At the r2SCAN+rVV10 with independent particles and HSE06's gap, at 589 nm level, monoclinic WTeO5 in P21 (gap: HSE06, wavelength: 589, thickness: 500) shows a refractive index at 589 nm, if that lies below the direct gap of 2.26 and a birefringence at 589 nm, if that lies below the direct gap of 0.205.
According to r2SCAN+rVV10 with independent particles and HSE06's gap, at 589 nm, tetragonal AlLiCl4 in I-4 (gap: HSE06, wavelength: 589, thickness: 500) has a refractive index at 589 nm, if that lies below the direct gap of 1.64 and a birefringence at 589 nm, if that lies below the direct gap of 0.001.
At the r2SCAN with independent particles and HSE06's gap, at 589 nm level, BaSrS2 in R-3m (gap: HSE06, wavelength: 589, thickness: 500) shows a refractive index at 589 nm, if that lies below the direct gap of 2.17 and a birefringence at 589 nm, if that lies below the direct gap of 0.006.
At the r2SCAN with independent particles and r2SCAN's gap, at 589 nm level, SrRe2O8 in P4/nnc (gap: own, wavelength: 589, thickness: 500) shows a refractive index at 589 nm, if that lies below the direct gap of 1.89 and a birefringence at 589 nm, if that lies below the direct gap of 0.006.